Within LAK on r2SCAN geometries, a Ga atom (bonded to 4 O; 2.12 Å from the defect) at an O vacancy (charge +2; the missing O was bonded to 2 In, 1 Ga and 1 Zn; nearest metals Ga at 2.1 Å, In at 2.2 Å, In at 2.7 Å, Zn at 2.9 Å and Ga at 3.1 Å) in amorphous InGaZnO4 of low density (4.75 g/cm³) (remark: such values missed their lab check; a learned potential made the glass; includes a lasting rearrangement of the glass) is found to have a ⁷¹Ga quadrupole coupling C_Q (eQV_zz/h) of 17.6 MHz.